{"compound": "the gas-phase dissociation IrFCl3 → IrCl3 + F", "method": "ωB97M-V//ωB97X-D3(BJ)", "remark": "not checked against measurements", "bond dissociation energy at 0 K [eV]": 3.05}
{"compound": "the gas-phase dissociative electron attachment e⁻ + IrOI → IrO + I⁻", "method": "r2SCAN-D4//ωB97X-D3(BJ)", "remark": "not checked against measurements; a ground state's spin is unsure", "thermochemical threshold energy at 0 K [eV]": 0.09}
{"compound": "Ti3B4", "space_group": "Immm", "system": "r2SCAN structure, axes a < b < c", "method": "r2SCAN + Boltzmann transport with a constant mean free path", "remark": "not checked against measurements", "transverse orbital magnetoresistance Δρ/ρ (averaged over three axes, with field times mean free path at 100 T nm) [%]": 1.3, "transverse orbital magnetoresistance Δρ/ρ (averaged over three axes, with field times mean free path at 1000 T nm) [%]": 35, "longitudinal orbital magnetoresistance Δρ/ρ (averaged over three axes, with field times mean free path at 100 T nm) [%]": 0.45, "longitudinal orbital magnetoresistance Δρ/ρ (averaged over three axes, with field times mean free path at 1000 T nm) [%]": 11}
{"compound": "first-order saddle point on the gas-phase ligand-exchange pathway from SiH2I2 + SiH3N(CH3)2 to SiHI2N(CH3)2 + SiH4", "system": "singlet pathway", "method": "ωB97X-D3(BJ)", "Si-H distance (forming bond) [Å]": 1.65, "Si-H Mayer bond order (forming bond)": 0.52}
{"compound": "cobalt monosilicide", "space_group": "P213", "system": "Si-site In (InSi)", "method": "PBEsol", "remark": "not checked against measurements", "formation energy relative to that of In's most stable site (extreme Co-rich limit, where a native defect costs no energy) [eV]": 0.00, "formation energy relative to that of In's most stable site (extreme Si-rich limit, where a native defect costs no energy) [eV]": 0.00, "formation energy relative to that of In's most stable site (chemical potentials midway between their two extremes) [eV]": 0.00}
{"compound": "bixbyite scandium oxide", "system": "Al interstitial (Al_i)", "method": "r2SCAN with HSE06 band edges", "remark": "a lower state may be missing", "zero phonon line (hole capture at charge 0) [eV]": 4.55, "relaxation energy (hole capture at charge 0) [eV]": 0.86, "mean phonon energy (hole capture at charge 0) [meV]": 63, "lower bound on the Huang Rhys factor (hole capture at charge 0)": 13.6, "classical barrier to nonradiative capture (hole capture at charge 0) [eV]": 3.98, "emission width at 300 K (hole capture at charge 0) [eV]": 0.60}
{"compound": "pair of neutral B and Ba atoms in vacuum", "system": "stationary B atom bombarded by Ba at the stated lab energy, classical treatment, repulsive wall only, lowest state found", "method": "scalar-relativistic r2SCAN", "remark": "not checked against measurements", "nuclear stopping cross section (at 1370 eV) [eV Å²]": 556, "nuclear stopping cross section (at 4111 eV) [eV Å²]": 901, "nuclear stopping cross section (at 13704 eV) [eV Å²]": 1360, "nuclear stopping cross section (at 41111 eV) [eV Å²]": 1720}
{"compound": "CH3CHNHCH3(ads) on Ir(111)", "method": "rev-vdW-DF2", "shortest bond from adsorbate C to surface Ir [Å]": 2.12, "shortest bond from adsorbate N to surface Ir [Å]": 2.14, "C-C bond length within the adsorbate [Å]": 1.52, "longest C-N bond length within the adsorbate [Å]": 1.50}
{"compound": "low-density amorphous InGaZnO4 (5.53 g/cm³)", "system": "O atom (bonded to 2 In and 1 Ga; 2.77 Å from the defect) at an O vacancy (charge +2; the missing O was bonded to 1 In and 2 Ga; nearest metals In at 2.1 Å, Ga at 2.6 Å, Ga at 2.6 Å, In at 3.3 Å and Zn at 3.4 Å)", "method": "r²SCAN", "remark": "such values missed their lab check; a learned potential made the glass", "quadrupole coupling C_Q of ¹⁷O [MHz]": 5.71, "field-gradient asymmetry η": 0.43}
{"compound": "free-standing wurtzite (P6_3mc) AlN(10-10) slab with 6 cation layers", "system": "2×1 slab model with a 31 Å² cross section, 1 H2O added to each of its two faces", "method": "r2SCAN+rVV10", "remark": "not checked against measurements", "mean bond length of O bound to 3 cations (at the surface) [Å]": 1.83, "mean Bader charge of O bound to 3 cations (at the surface) [e]": -1.71}
{"compound": "Pt(111) (clean surface)", "system": "ordered monolayer of the thiol C6H6S (R-SH → RS* + ½ H2, R = phenyl)", "method": "optB88-vdW on rev-vdW-DF2 geometries", "remark": "this kind of calculation missed its lab check", "packing density with the lowest energy per molecule (out of 3.75, 4.28 and 5) [molecules/nm²]": 3.75}
{"compound": "pair of neutral H and Cs atoms in vacuum", "system": "lowest-energy electronic solution found, vs. two non-interacting atoms", "method": "scalar-relativistic Hartree-Fock", "remark": "not checked against measurements", "interaction energy (2 Å apart) [eV]": -0.133}
{"compound": "bimolecular gas-phase exchange IrCl3 + Si2H6 → IrHCl2 + SiH3SiH2Cl", "method": "PW6B95-D3(BJ)//ωB97X-D3(BJ)", "remark": "not checked against measurements; strong spin-orbit coupling is left out", "activation enthalpy at 298 K (from separated reactants, triplet path) [kJ/mol]": -96.3}
{"compound": "copper", "space_group": "Fm-3m", "system": "O at a vacancy trap site, equilibrated vacancies, P_H2O = P_H2 = 1 bar, provided no compound phase forms", "method": "RPBE on rescaled r2SCAN geometries", "remark": "not checked against measurements", "log10 of the solubility in O atoms per host atom (100 °C)": -38.7, "log10 of the solubility in O atoms per host atom (400 °C)": -21.8, "log10 of the solubility in O atoms per host atom (800 °C)": -13.8}
{"compound": "W(111)/wz-AlN(0001)/W(111) heterostructure under short-circuit conditions", "system": "MFM stack with abrupt interfaces, single-domain FE of 8 cation layers, BCC tungsten strained to the FE lattice", "method": "LDA on r2SCAN+rVV10 geometries", "remark": "not checked against measurements", "out-of-plane electric field in the film (negative if it opposes the polarization) [MV/cm]": -1.2}
{"compound": "monocation [Ga(C2H3O2)(OH)(H2O)4]⁺ in water solution", "system": "octahedral, singlet, ligand bound by 1 carboxyl O; ligand, in any protonation state: acetate", "method": "B3LYP-D4/C-PCM with no outer waters", "O-H bond length of the most positive H [Å]": 0.973, "zero-point energy [kJ/mol]": 430.7, "coordination number of Ga": 6}